crystal & symmetry & case & theory & remark & theoretical band gap [eV] & experiment \\
\hline
Ru2CuAl3 & - & (010) film, about 12 Å thick ({110} on the underlying cubic axes) & HISS & - & 0.00 & - \\
Mg2Zn2S3Se & P4/mmm, tetragonal & - & HSE & doubtful & 0.42 & - \\
α-CV2(110) & - & 10.6 Å film & TASK & - & 0.00 & bulk VC0.5 (alloy, orthorhombic, Pbcn): band gap = 0 eV (a metal, no gap) \\
V2CS2 & P-3m1 & sheet, 3 layers & r²SCAN & - & 0.00 & - \\
Hf2RuZn & P4/mmm, tetragonal & - & HSE & - & 0.00 & - \\
MnIr4(001) & I4/m, tetragonal & 7.6 Å film & HSEsol & not the ground state & 0.00 & - \\
Ca2GaGeAs & P21/m & - & r²SCAN+D3(BJ) & doubtful: the gap is so narrow that the bands may be crossed or inverted & 0.04 & - \\
TiCu2Al & Fm-3m & - & HSE & - & 0.00 & - \\
Sn3Ge5C2(100) & Imm2, orthorhombic & 7.7 Å film & MS-B86bl & - & 0.00 & - \\
magnesium sulfide (MgS) & I-43m, cubic & - & MVS & - & 4.50 & - \\
HfTi2VO8(001) & Immm, orthorhombic & 9.9 Å film & r²SCAN & doubtful & 0.20 & - \\
Ca5Pd4Ag(101) & P4/mmm, tetragonal & 6.9 Å film & HSE & - & 0.00 & - \\
GaAlTe3 & Cc, monoclinic & - & LAK & - & 1.18 & - \\
PdNb2Se3S3 & Cm & - & HSE06+D3(BJ) & - & 0.00 & - \\
Zr5C2N3(110) & I4/mmm, tetragonal & 4.6 Å film & HSE & - & 0.00 & - \\
antimony thiophosphate (SbPS4) & C222_1, orthorhombic & (110)-oriented surface, 10.9 Å film & HISS+SOC & doubtful: the cells may differ in a second way, such as a distortion that only some of them made, so their differences needn't come from the stated change & 3.26 & - \\
AcHO2(100) & P2_1, monoclinic & 4.2 Å film & HISS & - & 4.81 & - \\
Sc2AlNbO7(010) & Cm, monoclinic & 8.9 Å film & HSE & - & 5.47 & - \\
Cs2SnBrI3(100) & Immm, orthorhombic & 8.6 Å film & HSE & - & 1.88 & - \\
PbMnBr4 & P2/m, monoclinic & - & HISS & - & 4.06 & - \\
EuCa2Sn4 & Immm, orthorhombic & - & r²SCAN & - & 0.00 & - \\
SrSnS2F(100) & P4/nmm, tetragonal & 5.8 Å film & HSE & - & 0.00 & - \\
BeZnGe2As4(100) & I-42m, tetragonal & 11.1 Å film & HISS & - & 0.19 & - \\
SrMg2Zn2In2(11-20) & R-3m, rhombohedral & 9.2 Å film & GGA-PBEsol & - & 0.00 & - \\